Computed values

β-Si3N4(0001) (6.0 NH2/nm², 6.0 NH/nm²), C atom (in a molecule with no bond to the surface; bonded to 3 H and C) of intact adsorbed EtCOOH, surface coverage 0.67 nm⁻² by HSE06 ΔSCF on r2SCAN+rVV10 geometries (remark: not checked against measurements) => C 1s core-level shift relative to C bonded to 3 H and C in gas-phase EtCOOH -1.71 eV
α-cristobalite SiO2(101) surface with 4.9 single silanol groups per nm², C atom (in a molecule with no bond to the surface; bonded to 2 H, N and C; one of 2 alike) of intact adsorbed HNEt2, surface coverage 0.61 nm⁻² by r2SCAN ΔSCF on r2SCAN+rVV10 geometries (remark: not checked against measurements; at best metastable, as a reacted form is lower) => core-level C 1s binding-energy shift (relative to C bonded to 2 H, N and C in gaseous HNEt2) 0.18 eV, initial-state part of the C 1s shift (relative to C bonded to 2 H, N and C in gaseous HNEt2) 0.87 eV, final-state (screening) part of the C 1s shift (relative to C bonded to 2 H, N and C in gaseous HNEt2) -0.69 eV
HfO2(-111) (monoclinic, fluorinated, F coverage 18.3 nm⁻²), C atom (bonded to O and Co; C-O 1.14 Å, C-Co 1.80 Å; one of 5 alike) of intact adsorbed dicobalt hexacarbonyl tert-butylacetylene, surface coverage 0.76 nm⁻² by HSE06 ΔSCF on r2SCAN+rVV10 geometries (remark: not checked against measurements; the surface is metastable, as it has a lower form; a bond of the surface opens; less sure, as electrons probably drifted into a level that the hole pulls down) => core-level C 1s binding-energy shift (relative to C bonded to O and Co in gaseous CCTBA, a mean over 5 such atoms) -0.05 eV
Ru(0001) slab with H adatoms in threefold fcc sites at full monolayer coverage, C atom (bonded to H and C, and to 2 Ru of the surface) of intact adsorbed C2H2, surface coverage 0.99 nm⁻² by r2SCAN ΔSCF on r2SCAN+rVV10 geometries (remark: not checked against measurements; at best metastable, as a reacted form is lower; a bond of the surface opens) => C 1s CLS (ref. C bonded to H and C in gaseous C2H2, work function of the adsorbate-free surface added) -2.76 eV, initial-state part of the C 1s shift (relative to C bonded to H and C in gaseous C2H2, after adding the adsorbate-free surface's work function) 1.56 eV, final-state (screening) part of the C 1s shift (relative to C bonded to H and C in gaseous C2H2, after adding the adsorbate-free surface's work function) -4.32 eV